Crystal	Space group	System	Theory	Result	measured
Hf4AuGaN2	P-6m2	-	GGA-PBEsol	average volume per atom 15 Å³/atom	-
Al₂Pt	I4/mcm	with the lattice vectors of Al₂Cu	r2SCAN+rVV10	calculated band gap 0.0 eV	unstrained Al2Pt (Fm-3m): band gap 0 eV (a metal, no gap)
dimagnesium carbide	Fm3̄m	ε_biax = +3% in the (001) plane	HSE	average volume per atom 14 Å³/atom	-
InGa₅As₆	P31m	-	GGA-PBEsol	average volume per atom 23 Å³/atom	-